Computed values

Formula, System, Method, Remark, Result
a-HfO2 (6.7 OH/nm²) bearing O-MoH(C5H5)2* formed by O-H* + Cp2MoH2 → O-MoH(C5H5)2* + H2, "H2 adsorbed, cell footprint 1.19 nm², gas pressure set to 10 Pa", transition-state theory on r2SCAN+rVV10, not checked against measurements; one patch of a glass that a learned potential made; the reference surface relaxed to a lower form, "log10 of the equilibrium fractional coverage of the molecular (non-dissociated) precursor state at 250 °C, ignoring its reactions -7.9"
"amorphous Al2O3 with an OH density of 7.2 per nm², holding the product of O-H* + MoO2Br2 → O-MoO2Br* + HBr", "reaction MoO2Br* + H2 → MoHOBr(OH)*, cell footprint 1.11 nm², gas pressure set to 10 Pa", transition-state theory on rev-vdW-DF2//r2SCAN+rVV10, not checked against measurements; one patch of a glass that a learned potential made; the slab has a lower form; with estimated vibrations, "log10 of the first-order rate constant for reaction of the adsorbed species, in s⁻¹, at 250 °C -5.4"
dried a-SiO2 substrate with strained Si exposed at the surface and free OH at 1.4 groups/nm², "H2 adsorbed on a full inhibitor layer of aniline (bound by aniline → C6H6N* + H*; 1.4 per nm²), cell footprint 1.45 nm², gas pressure set to 10 Pa", transition-state theory on rev-vdW-DF2//r2SCAN+rVV10, r2SCAN+rVV10 missed its lab check on layers' densities and losses; one patch of a glass that a learned potential made; the slab has a lower form, "log10 of the equilibrium fractional coverage of the molecular (non-dissociated) precursor state at 250 °C, ignoring its reactions -8.1"
clean TiN(100) surface, "reaction ZrCp(NMe2)3 → Zr(NMe2)3* + C5H5* (ZrCp(NMe2)3 = (cyclopentadienyl)tris(dimethylamido)zirconium), lateral cell area: 1.16 nm²", r2SCAN+rVV10, not checked against measurements, "ΔE, separated reactants → adsorbed products -2.18 eV"
clean ruthenium (0001) surface, "reaction Ni(dmap)2 → C10H23N2NiO2* + H* (by C-H scission; Ni(dmap)2 = bis(1-dimethylamino-2-propoxo)nickel), cell footprint 1.57 nm², gas pressure set to 10 Pa", transition-state theory on optB88-vdW//r2SCAN+rVV10, r2SCAN+rVV10 missed its lab check on sticking probabilities; with estimated vibrations, log10 of the reaction probability per surface collision at 250 °C 0.0
clean tungsten (110) surface, "reaction HfCp(NMe2)3 → Hf(C5H5)(NMe2)2* + NMe2* (HfCp(NMe2)3 = (cyclopentadienyl)tris(dimethylamido)hafnium) at a full inhibitor layer of 1-octanethiol (bound by OctSH → C8H17S* + ½ H2; 6.1 per nm²), cell footprint 1.48 nm², gas pressure set to 10 Pa", transition-state theory on optB88-vdW//r2SCAN+rVV10, "not checked against measurements; a structure isn't fully relaxed; a surface atom is drawn up, over an unknown barrier; from a constrained structure, not a true saddle; the final products' energy is unknown; with estimated vibrations", "log10(net TOF / s⁻¹) at 150 °C, without competing reactions -130.4; log10(net TOF / s⁻¹) at 250 °C, without competing reactions -106.8; log10(net TOF / s⁻¹) at 350 °C, without competing reactions -90.8"
bare Mo(110), "reaction [C8H17O3P]H* + MoCl5 → [C8H17O3P]MoCl4* + HCl at a full inhibitor layer of octylphosphonic acid (bound by OctPO3H2 → PC8H18O3* + ½ H2; 5.9 per nm²), 1.54 nm² cell", r2SCAN+rVV10, "not checked against measurements; from a constrained structure, not a true saddle", apparent barrier (transition state vs. separated reactants) 6.51 eV
clean copper (111) surface, "reaction Si(NCO)4 → Si(NCO)3* + NCO* at a full inhibitor layer of aniline (bound by aniline → C6H6N* + ½ H2; 5.4 per nm²), lateral cell area: 1.48 nm²", optB88-vdW//r2SCAN+rVV10, "not checked against measurements; a surface atom is drawn up, over an unknown barrier; from a constrained structure, not a true saddle; its electronic state is in doubt", "apparent barrier (transition state vs. separated reactants) 2.60 eV; ETS − EIS, with the adsorbed state as initial state (IS) 3.17 eV; ETS(inhibited) − ETS(uninhibited), each at its best site 2.13 eV"